Computed values

With r2SCAN+rVV10, we obtain for substitutional Si on the Se site in monoclinic arsenic selenide in P21/c (4e Wyckoff site, 2 As neighbours, mean distance 2.43 Å) a distance from the Si atom to its nearest neighbour, Se (charge -1) of 2.41 Å, a displacement of the Si atom from the lattice site (charge -1) of 0.23 Å, a distance from the Si atom to its nearest neighbour, As (charge -2) of 2.40 Å and a displacement of the Si atom from the lattice site (charge -2) of 0.66 Å.
With DFT-HSE06, we obtain for substitutional Si on the Se site in zinc-blende ZnSe in F-43m a distance from the Si atom to its nearest neighbour, Se (charge +4) of 2.43 Å, a displacement of the Si atom from the lattice site (charge +4) of 2.09 Å, a distance from the Si atom to its nearest neighbour, Zn (charge +2) of 2.37 Å, a displacement of the Si atom from the lattice site (charge +2) of 1.17 Å, a distance from the Si atom to its nearest neighbour, Zn (charge 0) of 2.37 Å and a displacement of the Si atom from the lattice site (charge 0) of 0.08 Å.
Calculations on the Si interstitial in GeAsSe in Pnna with DD-RSH-CAM yield a distance from the Si atom to its nearest neighbour, Se (charge +4) of 2.31 Å, a distance from the Si atom to its nearest neighbour, As (charge +2) of 2.36 Å and a distance from the Si atom to its nearest neighbour, As (charge +1) of 2.34 Å.